formula & theory & remark & electronic dielectric constant & static dielectric constant \\
\hline
amorphous Si–P–O (30.3 at.% Si, 2.6 at.% P and 67.1 at.% O) & r2SCAN+rVV10 & a learned potential made the glass & 2.13 & 3.85 \\